RPBE//r2SCAN+rVV10 run on β-Si3N4(0001) with 6.0 NH2 and 6.0 NH per nm², etch step (*N)2(*NH)Si(NH2) + SF4(g) → (*N)2(*NH)SiF + SF3(NH2)(g) (SF4 replacing NH2), 1.50 nm² cell (remark: not checked against measurements) finished: binding energy of the reactant on the surface before reaction (negative if bound) = -0.08 eV, reaction energy at infinite separation of both reactants and products = -1.56 eV, reaction energy before product desorption, relative to the separated reactants = -1.61 eV, desorption energy of the gaseous reaction product = 0.05 eV
HSE06-D3(BJ)//r2SCAN+rVV10 run on unmodified (-111) face of monoclinic-phase ZrO₂, etch step CF4(g) → CF3 (on 1 O) + F (on 1 Zr) (CF4 breaking its C-F bond), surface unit cell of 1.33 nm² (remark: not checked against measurements) finished: binding energy of the reactant on the surface before reaction (negative if bound) = -0.28 eV, reaction energy relative to the separated reactants = -2.07 eV
RPBE//r2SCAN+rVV10 run on Si(001)-(2×1):H surface, apart from the reacting sites, reaction Si2H6(g) → SiH3* + SiH3* (dissociative adsorption; SiH3 goes to the Ge atom and SiH3 to the Si atom) at neighbouring atoms of two dimers in one row (bare Si and bare Ge), surface cell area 2.36 nm² (remark: not checked against measurements) finished: pre-reaction adsorption energy, negative when bound = 0.09 eV, reaction energy from separated reactants to product = -1.85 eV
r2SCAN+rVV10 run on hydroxylated α-Al2O3(0001), with 15.3 bridging OH per nm², reaction O-H* + GaMe3 → O-GaMe2* + CH4 (first ligand exchange), 1.37 nm² cell (remark: not checked against measurements) finished: pre-reaction adsorption energy, negative when bound = -1.20 eV, E_rxn (separated products vs. separated reactants) = -1.14 eV, energy of reaction from isolated reactants to isolated products, at the best site identified = -1.52 eV, reaction energy ΔE, separated reactants → adsorbed products (before desorption) = -1.34 eV, energy cost of desorbing the gaseous product from the surface = 0.20 eV
rev-vdW-DF2//r2SCAN+rVV10 run on bare silicon (001) wafer surface, 2×1 reconstructed, reaction GeH4(g) → GeH3* + H* (dissociative adsorption) at neighbouring atoms of two dimers in one row (bare Si and bare Si), surface cell area 2.36 nm² (remark: not checked against measurements) finished: pre-reaction adsorption energy, negative when bound = -0.40 eV, E(product, best site found) − E(separated reactants) = -1.86 eV
rev-vdW-DF2//r2SCAN+rVV10 run on clean silicon (001) 2×1 surface with one arsenic atom just beneath the site, reaction BH3(g) → BH2* + H* (dissociative adsorption) at the two atoms of one dimer (bare Si and bare Si), surface cell area 2.36 nm² (remark: not checked against measurements) finished: pre-reaction adsorption energy, negative when bound = -1.75 eV, reaction energy from separated reactants to product = -1.73 eV
RPBE//r2SCAN+rVV10 run on hydroxylated rutile SnO2(110), with 4.7 terminal OH and 4.7 bridging OH per nm², reaction O-H* + MoO2Cl2 → O-MoO2Cl* + HCl (first ligand exchange), 1.29 nm² cell (remark: not checked against measurements; sensitive to the slab's thickness) finished: pre-reaction adsorption energy, negative when bound = 0.43 eV, E_rxn (separated products vs. separated reactants) = 0.39 eV, energy of reaction from isolated reactants to isolated products, at the best site identified = 0.38 eV, reaction energy ΔE, separated reactants → adsorbed products (before desorption) = 0.77 eV, energy cost of desorbing the gaseous product from the surface = -0.38 eV
RPBE//r2SCAN+rVV10 run on OH-terminated α-quartz SiO₂(0001) (9.7 geminal silanols/nm²), etch step (*O)2Si(OH)2 + COF2(g) → (*O)2SiF(OH) + COF(OH)(g) (COF2 replacing OH), surface unit cell of 1.44 nm² (remark: not checked against measurements) finished: binding energy of the reactant on the surface before reaction (negative if bound) = 0.13 eV, reaction energy at infinite separation of both reactants and products = -0.55 eV, reaction energy before product desorption, relative to the separated reactants = -0.83 eV, desorption energy of the gaseous reaction product = 0.28 eV